DFT results

Q: What does r2SCAN, against HSE06's band edges give for interstitial Cl (Cl_i) in hexagonal CdTe (space group No. 186)?
A: The defect's donor level, below the conduction-band bottom is 1.07 eV, the defect's acceptor level, above the valence-band top is 0.48 eV and the defect's deepest level, from the nearer band edge is 0.48 eV.

Q: What does r2SCAN, against HSE06's band edges give for a Cr-on-Si substitution (Cr_Si) in 8H-SiC (space group No. 186)?
A: The defect's donor level, below the conduction-band bottom is 2.14 eV, the defect's deepest level, from the nearer band edge is 0.52 eV, the peak of the defect's emission is 1.82 eV and the defect's classical barrier to capture is 2.63 eV.

Q: What does r2SCAN, against HSE06's band edges give for a Sn-on-S substitution (Sn_S) in ordered Ge0.5Si0.5S2 (space group No. 82)?
A: The defect's donor level, below the conduction-band bottom is 2.09 eV, the defect's acceptor level, above the valence-band top is 2.85 eV and the defect's deepest level, from the nearer band edge is 1.49 eV.

Q: What does r2SCAN+rVV10, against HSE06's band edges give for interstitial P in Cd7ZnTe8 (space group F-43m)?
A: The defect's donor level, below the conduction-band bottom is 0.84 eV, the defect's acceptor level, above the valence-band top is 1.01 eV and the defect's deepest level, from the nearer band edge is 0.77 eV.

Q: What does r2SCAN, against HSE06's band edges give for interstitial Ni (Ni_i) in hexagonal La2O3?
A: The defect's donor level, below the conduction-band bottom is 1.96 eV, the defect's acceptor level, above the valence-band top is 4.49 eV and the defect's deepest level, from the nearer band edge is 2.54 eV.

Task: estimate the r2SCAN, against HSE06's band edges result for interstitial C (C_i) in sinoite (Si2ON2).
Answer: defect's donor level, below the conduction-band bottom 5.13 eV, defect's acceptor level, above the valence-band top 4.09 eV and defect's deepest level, from the nearer band edge 2.52 eV

Task: estimate the r2SCAN, against HSE06's band edges result for interstitial F (F_i) in α-PbO2-type SnO2 (space group No. 60).
Answer: defect's donor level, below the conduction-band bottom 0.94 eV, defect's acceptor level, above the valence-band top 2.20 eV and defect's deepest level, from the nearer band edge 1.09 eV

Task: estimate the r2SCAN, against HSE06's band edges result for interstitial F in Ca4Bi6O13 (space group Amm2).
Answer: defect's donor level, below the conduction-band bottom 1.94 eV, defect's acceptor level, above the valence-band top 0.96 eV and defect's deepest level, from the nearer band edge 0.96 eV

Task: estimate the r2SCAN, against HSE06's band edges result for interstitial H (H_i) in ordered Hf0.875Zr0.125O2 (space group No. 119).
Answer: defect's donor level, below the conduction-band bottom 2.25 eV, defect's deepest level, from the nearer band edge 2.25 eV, defect's acceptor level, above the valence-band top 3.97 eV and formation energy of interstitial H⁺ at the valence-band top, from H2 gas -1.79 eV

Q: What does a hydrogen-like model (on r2SCAN+rVV10's band mass) give for interstitial Zn (Zn_i) in ordered AgInSe1.5S0.5 (space group No. 5) (remark: a hydrogen-like estimate)?
A: The defect's donor level, below the conduction-band bottom is 0.01 eV and the defect's deepest level, from the nearer band edge is 0.05 eV.

Task: estimate the r2SCAN, against HSE06's band edges result for interstitial F (F_i) in ZnSiO3 (space group No. 72) (remark: relaxed again into space group Pbca, with a volume 21% smaller than its try's).
Answer: defect's donor level, below the conduction-band bottom 4.06 eV, defect's deepest level, from the nearer band edge 1.47 eV and defect's acceptor level, above the valence-band top 1.47 eV

Task: estimate the r2SCAN, against HSE06's band edges result for interstitial Cu (Cu_i) in polar orthorhombic ZrO2.
Answer: defect's donor level, below the conduction-band bottom 1.09 eV, defect's deepest level, from the nearer band edge 2.02 eV and defect's acceptor level, above the valence-band top 4.40 eV